formula  theory  interfacial work of separation [J/m^2]  shortest interfacial contact distance [Å]  interfacial contact potential [eV]
TaN(100) [Fm-3m] with a Hf5Si3(10-10) [P63/mcm] overlayer  r2SCAN+rVV10  3.54  2.10  0.635